Simulation summary

[SevenNet-l3i5 (machine-learned potential)] Na2ZnVO4 (P-6m2) (remark: without LO-TO splitting): top zone-centre optical mode = 738 cm⁻¹